{"compound": "Ti2AlN(0001) (P63/mmc)/Pr2O3(0001) (P-3m1) interface", "method": "r2SCAN+rVV10", "remark": "this method failed a lab check: work of separation", "interface separation energy [J/m2]": 2.45}
{"compound": "CoSi2(110) (Fm-3m)/Sb2S3(101) (Pnma) interface", "method": "r2SCAN+rVV10", "shortest distance across the interface [Å]": 2.14, "interfacial dipole energy [eV]": -0.55}
{"compound": "Pm-3m FeRh(110) on Fm-3m Fe3Al(110)", "method": "r2SCAN+rVV10", "interface separation energy [J/m2]": 5.26, "shortest distance across the interface [Å]": 2.42, "contact potential Vc [eV]": 0.19}
{"compound": "HfO2(111) (Fm-3m)/Ge(111) (Fd-3m) interface", "method": "r2SCAN+rVV10", "interface separation energy [J/m2]": 0.84, "shortest distance across the interface [Å]": 1.93, "interfacial dipole energy [eV]": -0.50}
{"compound": "CdS(10-10) (P63mc)/InGaO3(10-10) (P63/mmc) interface", "method": "r2SCAN+rVV10", "interface separation energy [J/m2]": 0.75, "shortest distance across the interface [Å]": 2.25, "interfacial dipole energy [eV]": 0.39}
{"compound": "Hg0.0625Zn0.9375Se0.5Te0.5–Al0.75Ga0.25As0.6875Sb0.3125 heterointerface (substrate: InP(110))", "method": "HSE06+SOC", "band offset VBM(Hg0.0625Zn0.9375Se0.5Te0.5) − VBM(Al0.75Ga0.25As0.6875Sb0.3125) [eV]": -0.448, "calculated band gap of Hg0.0625Zn0.9375Se0.5Te0.5 [eV]": 1.755, "calculated band gap of Al0.75Ga0.25As0.6875Sb0.3125 [eV]": 1.602}
{"compound": "largely disordered Al3Ru on amorphous ZrO2 with 2 O/nm² between them", "method": "r²SCAN", "remark": "a learned potential made the glass; this method failed its lab check", "effective work function of the metal on the dielectric [eV]": 3.561}
{"compound": "MnIr(110) (P4/mmm)/Ba3TiS5(001) (I4/mcm) interface", "method": "r2SCAN+rVV10", "remark": "this method failed a lab check: work of separation", "interface separation energy [J/m2]": 1.46}
{"compound": "interface between crystalline Hf3ZrN4 and HfO2", "method": "r²SCAN", "remark": "a learned potential made the glass; this method failed its lab check", "effective work function of the metal on the dielectric [eV]": 3.308}
{"compound": "VN(100) (Fm-3m)/GaN(100) (F-43m) interface", "method": "r2SCAN+rVV10", "shortest distance across the interface [Å]": 1.69, "interfacial dipole energy [eV]": -3.57}
{"compound": "P-4m2 Si3Ge(112) [diamond structure (110)] on Pn-3m SiC2N4(110)", "method": "r2SCAN+rVV10 with HSE06 band edges", "band offset VBM(Si3Ge) − VBM(SiC2N4) [eV]": 2.11, "band offset CBM(Si3Ge) − CBM(SiC2N4) [eV]": -2.63}
{"compound": "P63mc AlN(10-10) on P63mc BeO(10-10)", "method": "r2SCAN+rVV10 with HSE06 band edges", "band offset VBM(AlN) − VBM(BeO) [eV]": 1.82, "band offset CBM(AlN) − CBM(BeO) [eV]": -2.14}